Computed values

Compound & Case & Theory & Remark & Result \\
\hline
cleavage of the Si–O bond by aqueous HF$_2$⁻ in the Si(OH)F$_2$-OSiH$_3$ cluster model of SiO$_2$ & 3 additional explicit H₂O, etchant at 1 mol L⁻¹, associative reaction path & ωB97M-V/SMD//B3LYP-D4 & this method missed its lab check & Gibbs energy of activation at 25 °C taken as the largest increase from the reactants or any preceding minimum 31.4 kJ mol⁻¹; per-bond log10 TST rate (rate in s⁻¹) for 1 M etchant at T = 25 °C 7.3 \\
aqueous Si(OH)F$_2$-OSi(OH)$_3$ + HF + H$_3$O⁺ reaction (Si–O cleavage, SiO$_2$ cluster model) & 1 M pre-complexed etchant, +3 explicit H2O, associative route, alternative to the lowest route found & LC-ωPBE-D3(BJ)/SMD//B3LYP-D4 & this method missed its lab check & Gibbs energy of activation at 25 °C taken as the largest increase from the reactants or any preceding minimum 51.3 kJ mol⁻¹ \\
the aqueous oxidation of the Ge-H bond of Ge(SiH3)F2-H (a cluster model of SiGe) by HO2⁻ & 3 further explicit waters, etchant at 1 mol/L, multistep oxidation & LC-ωPBE-D3(BJ)/SMD//B3LYP-D4 & this method missed its lab check; ωB97M-V's barriers for Ge and SiGe are far above those from measured etch rates & ΔG‡ at 25 °C (maximum rise in G from the reactants or any prior on- or off-path minimum) 147.6 kJ mol⁻¹; per-bond log10 TST rate (rate in s⁻¹) for 1 M etchant at T = 25 °C -13.1 \\
the aqueous cleavage of the V-O bond of VO(OH)2-OVO(OH)2 (a cluster model of V2O5) by HF2⁻ & 3 further explicit waters, etchant at 1 mol/L, a path on which the metal first binds the new group & PBE0-D3(BJ)/SMD//B3LYP-D4 & this method missed its lab check; the metal has fewer neighbors than in many solids, so may react far more easily than its film; the metal may hold too few waters; ωB97M-V's barriers on metals are below measured ones; forms with a further bridge, which can be much lower, were left out & Gibbs energy of activation at 25 °C taken as the largest increase from the reactants or any preceding minimum 34.4 kJ mol⁻¹; per-bond log10 TST rate (rate in s⁻¹) for 1 M etchant at T = 25 °C 6.8 \\
aqueous oxidation of the Si-Si bond of SiH(OSiH3)2-SiH3 (a cluster model of silicon's native oxide) by peracetic acid & extra explicit H2O: 3, etchant: 1 mol/L, reaction type: multistep oxidation & LC-ωPBE-D3(BJ)/SMD//B3LYP-D4 & this method missed its lab check & Gibbs energy of activation at 25 °C taken as the largest increase from the reactants or any preceding minimum 97.7 kJ mol⁻¹; per-bond log10 TST rate (rate in s⁻¹) for 1 M etchant at T = 25 °C -4.3 \\
aqueous-phase water attack that cleaves the Si-O bond of a low-k carbon-doped oxide model (the Si(OSiH$_3$)(CH$_3$)$_2$-OSiH$_3$ cluster) & competing associative path, not the lowest found, 3 extra explicit waters, pure water & ωB97M-V/SMD//B3LYP-D4 & this method missed its lab check & Gibbs energy of activation at 25 °C taken as the largest increase from the reactants or any preceding minimum 129.4 kJ mol⁻¹ \\
reaction in which solvent water hydrolyzes the Sn–N bond of a Sn(OH)$_3$-NHSn(OH)$_3$ cluster mimicking an oxidized tin nitride surface & pure-water hydrolysis, 3 explicit water molecules added & r²SCAN-D4/SMD//B3LYP-D4 & this method missed its lab check; the metal has fewer neighbors than in many solids, so may react far more easily than its film; the metal may hold too few waters; ωB97M-V's barriers on metals are below measured ones; forms with a further bridge, which can be much lower, were left out & Gibbs energy of activation at 25 °C taken as the largest increase from the reactants or any preceding minimum 55.6 kJ mol⁻¹; log₁₀(k$_{TST}$/s⁻¹) per bond (pure H₂O, 25 °C) 3.1 \\
aqueous oxidation of the Si-B bond of Si(OH)3-BH3⁻ (a cluster model of boron-doped silicon) by H2O2 & microsolvated by 3 additional waters, 1 mol/L etchant, concerted oxidation & PBE0-D3(BJ)/SMD//B3LYP-D4 & this method missed its lab check; B3LYP-D4 and ωB97M-V disagree, so the saddle may be misplaced & Gibbs energy of activation at 25 °C taken as the largest increase from the reactants or any preceding minimum 117.9 kJ mol⁻¹; per-bond log10 TST rate (rate in s⁻¹) for 1 M etchant at T = 25 °C -7.9 \\